formula	space group	functional	result	lab value
Li8MgNi	P4mm	DFT (r2SCAN)	D_calc 1.21 g/cc; E_coh 1.89 eV/atom; density of states at the Fermi energy 0.435 per eV per atom	-
cubic K2Sn2O3	-	r2SCAN+rVV10	D_calc 4.26 g/cc; formation energy with respect to competing phases -50 meV/atom; E_coh 4.11 eV/atom	K2Sn2O3 (rhombohedral, R-3m): density = 3.98 g/cm³
FeGa	R-3m	DFT (r2SCAN)	D_calc 7.85 g/cc; formation energy with respect to competing phases 12 meV/atom; E_coh 3.86 eV/atom; density of states at the Fermi energy 0.48 per eV per atom	-
Gd15CuSi8O40	P1	DFT (r2SCAN)	D_calc 6.65 g/cc; formation energy with respect to competing phases 27 meV/atom; E_coh 6.78 eV/atom	-
Hf5Ti8Se12S14	P-3m1	r2SCAN+rVV10	D_calc 5.24 g/cc; formation energy with respect to competing phases 46 meV/atom; E_coh 5.29 eV/atom; density of states at the Fermi energy 0.20 per eV per atom	-
InAlO3	C2/m	DFT-PBEsol	D_calc 5.34 g/cc; formation energy with respect to competing phases 60 meV/atom	-
Cu3PS4	Pmn21	DFT (r2SCAN)	D_calc 4.24 g/cc; formation energy with respect to competing phases -64 meV/atom; E_coh 3.73 eV/atom	-
Li2Sc6Sb3Se6	P-31m	DFT-PBEsol	D_calc 4.84 g/cc; formation energy with respect to competing phases 51 meV/atom; density of states at the Fermi energy 0.11 per eV per atom	-